Q: What does HSE give for chromium replacing aluminum (Cr(Al)) in ordered AlSb₀.₅As₀.₅ [P-4m2, No. 115] (an ordered alloy)?
A: The distance from the Cr atom to its nearest neighbour, As (charge 0) is 2.48 Å, the displacement of the Cr atom from the lattice site (charge 0) is 0.29 Å, the distance from the Cr atom to its nearest neighbour, As (charge -1) is 2.55 Å and the displacement of the Cr atom from the lattice site (charge -1) is 0.15 Å.